First-principles data

## TlNiSO4 (P21/m, monoclinic)
r²SCAN+U results
electrons per atom (filled shells, Tl 6s): 1.9
band centre from the valence band top (filled shells, Tl 6s): -5.35 eV
electrons per atom (filled shells, Tl 6p): 0.7
band centre from the valence band top (filled shells, Tl 6p): -3.62 eV
electrons per atom (filled shells, Ni 3d): 8.7
band centre from the valence band top (filled shells, Ni 3d): -1.82 eV

## CaCd2 (P63/mmc, hexagonal)
DFT-r2SCAN results
electrons per atom (filled shells, Cd 4d): 10
band centre from the Fermi level (filled shells, Cd 4d): -9.09 eV

## Ta4CrRu3 (P4/mmm)
DFT-r2SCAN results
electrons per atom (filled shells, Ta 5d): 3.8
band centre from the Fermi level (filled shells, Ta 5d): -3.44 eV
electrons per atom (filled shells, Cr 3d): 5.3
band centre from the Fermi level (filled shells, Cr 3d): -1.91 eV
electrons per atom (filled shells, Ru 4d): 7.3
band centre from the Fermi level (filled shells, Ru 4d): -3.75 eV

## Zr3O (P6322)
DFT-r2SCAN results
electrons per atom (filled shells, Zr 4d): 2.9
band centre from the Fermi level (filled shells, Zr 4d): -1.61 eV
electrons per atom (filled shells, O 2p): 4.8
band centre from the Fermi level (filled shells, O 2p): -7.01 eV